Computed values

Formula  Space group  System  Method  Remark  net spin moment [μB/atom]
Fe2Ga  P-3m1  -  DFT (PBEsol)  -  1.46
Ti4CrMoCo2  P4/mmm  1 + 1 superlattice  DFT-LDA  -  0.00
Pt2Ni  I4/mmm  -  HSE06 hybrid DFT  -  0.57
MnFeNi4GaSi  P4/mmm  (3+3) SL  r2SCAN meta-GGA  doubtful: it relaxed to a cell whose proportions differ from the given one's by over 8%  1.04
Sc4Co3Ga  P4/mmm  -  r2SCAN meta-GGA  -  0.15
GdAlGa  P6/mmm  (1+1) SL  DFT (PBEsol)  -  2.37
Ba2Mg4CoPt  Amm2  (1+1) SL  mBEEF  -  0.19
Co2Ni3Pt3Al4  Pm  (1+1) SL  OFR2  -  0.22
FeNiGe2  P6/mmm  (1+1) SL  optB86b-vdW  -  0.31
Mn4Co2SnSi  P-4m2  (2+2) SL  r2SCAN meta-GGA  doubtful  0.92
MnCrB4  P6/mmm  (2+2) SL  BEEF-vdW  -  0.51
Co8FeAg  P2/c  (2+2) SL  DFT (PBEsol)  -  1.57
Ti2MoCo  P4/mmm  -  MVS  -  0.13
Cs2MnCdBr6  P-6m2  (2+2) SL  LDA+U  not the ground state  0.50
MgFePdPt  Pmmm  (2+2) SL  DFT (PBEsol)  -  0.87
U2BiSbTe2  P21/m  2 + 2 superlattice  HSE06 hybrid DFT  -  0.98